Computed values

Compound	Space group	Case	Theory	Computed band gap [eV]
calcium magnesium telluride Ca₂MgTe₃	P3̄m1	-	M08-HX	4.7
SnGeCO₆	P312	-	LAK	1.5
Sc₄InN₂S	P6̄m2	on the lattice of Sc4InC2S	DFT-HSE06	0.0
LuH2S2Cl	P21/m	-	mBJ	3.7
bismuth scandium aluminum oxide Bi₂ScAlO₆	R3	-	DFT (LDA)	2.9
InAlO3	Cmc21	-	HSE06+D3(BJ)	4.2
Cs₂Rb₂Au₂HCl	P2/m	-	LMBJ	3.1
Te₂O₃F₂	P1̄	+2% biaxial strain in the (001) plane	HSE06+D3(BJ)	4.8
francium yttrium oxide FrYO₂	P6₃/mmc	-	DFT-PBEsol	2.6
Ir₃Co₂ intermetallic	I4/mmm	-	DFT-HSE06	0.0
TiGeTe	P4/nmm	-	DFT-PBEsol	0.0
Lu₂Ni₂Ga intermetallic	Immm	-	DFT-HSE06	0.0